{"compound": "MgAu6", "space_group": "P4/mmm", "system": "Ag incorporated on the Au sublattice (8-fold site), 1 in 24", "method": "PBEsol", "density of states within about 0.4 eV of the Fermi level [states/eV per atom]": 0.277}
{"compound": "Hg7ZnAsTe7", "space_group": "P1", "system": "close pair", "method": "HSE06", "remark": "doubtful: it includes the strain energy of another functional's geometry", "interaction energy of the pair (negative for attraction) [eV]": -0.016}
{"compound": "Pt2Te3", "space_group": "C2/m", "system": "Mg incorporated on the Pt sublattice (next to 3 Pt and 3 Te), 1 in 12", "method": "vdW-DF-cx", "density of states within about 0.4 eV of the Fermi level [states/eV per atom]": 0.376}
{"compound": "Y4CTe2(001) surface", "space_group": "C2/m", "system": "14.6 Å film", "method": "PET-OMAD-S (machine-learned potential)", "surface energy [J/m²]": 0.52}
{"compound": "Hf5Ru6Sn", "space_group": "Immm", "system": "neutral interstitial B atom, 24-atom cell", "method": "r2SCAN+rVV10", "density of states within about 0.4 eV of the Fermi level [states/eV per atom]": 0.286}
{"compound": "RhBiS2", "space_group": "R-3m", "system": "Cl incorporated on the S sublattice, 1 in 14", "method": "r2SCAN", "density of states within about 0.4 eV of the Fermi level [states/eV per atom]": 0.212}
{"compound": "ScHfRuCo", "space_group": "F-43m", "system": "Ir incorporated on the Co sublattice, 1 in 8", "method": "LDA (VWN)", "remark": "doubtful", "net spin moment of the cell [μB]": 0.001}
{"compound": "Ni2CuIn", "space_group": "I-4m2", "system": "neutral Ni vacancy (site 2 of 2), 32-atom cell, from the pure elements", "method": "SevenNet-0 (machine-learned potential)", "defect formation energy [eV]": 0.49}
{"compound": "TaSi2", "space_group": "P3212", "system": "Li substituting for Si, 1 in 18", "method": "r2SCAN", "lattice constant a [Å]": 4.778, "lattice constant c [Å]": 6.587, "mean distance from the doped site to its 14 nearest neighbours [Å]": 2.834, "change in volume per atom [%]": 0.420}
{"compound": "Ti2VC2(001) surface", "space_group": "C2/m", "system": "11.0 Å film", "method": "r2SCAN", "calculated band gap [eV]": 0.00}
{"compound": "ScAlN2", "space_group": "P2/m", "system": "neutral N vacancy (site 2 of 4), 48-atom cell, from the pure elements", "method": "HSE06", "remark": "doubtful: it includes the strain energy of another functional's geometry", "defect formation energy [eV]": 4.33}
{"compound": "RhSbSe4", "space_group": "C2/m", "system": "two-dimensional structure, 1 layer", "method": "r2SCAN+D3(BJ)", "ionization potential [eV]": 5.83}